Computed values

crystal & space group & system & method & remark & ΔE$_{f}$ [eV/atom] \\
\hline
Pd$_{2}$GeSi & #31 & - & GGA-PBEsol & - & -0.57 \\
Ru4CuNi & P-3m1 & 1 + 1 superlattice & PET-OMat-S (machine-learned potential) & - & 0.18 \\
InGaTe2 & - & sheet & SevenNet-l3i5+D3(BJ) (machine-learned potential) & - & -0.20 \\
NiPtPd$_{2}$Si$_{4}$ & #6 & superlattice with a 1 + 1 repeat & r²SCAN+rVV10 & doubtful: it includes the strain energy of another functional's geometry & -0.55 \\
Mg$_{2}$RbAgF$_{6}$ & #123 & superlattice with a 1 + 1 repeat & GGA-PBEsol & doubtful: it includes the strain energy of another functional's geometry & -2.99 \\
InGaO3 & R3c & - & PW91 & doubtful: it includes the strain energy of another functional's geometry & -1.69 \\
LaScLu2O6 & P3m1 & 2 + 2 superlattice & GGA-PBE & - & -3.45 \\
SiGeC$_{6}$ & #115 & superlattice with a 2 + 2 repeat & PBEsol+D3 & - & 0.63 \\